Calculated properties

Task: estimate the r²SCAN+rVV10 result for Cs5As2Br12 in R-3m (at 300 K).
Answer: median phonon mean free path for heat conduction 8.6 nm, median speed of heat-carrying phonons 1.1 km/s and κ-weighted median phonon relaxation time 6.7 ps

Task: estimate the r2SCAN result for AlCdCuS<sub>3</sub> in No. 8 (at a temperature of 300 K).
Answer: median phonon mean free path for heat conduction 160 nm, median speed of heat-carrying phonons 2.6 km/s and κ-weighted median phonon relaxation time 51 ps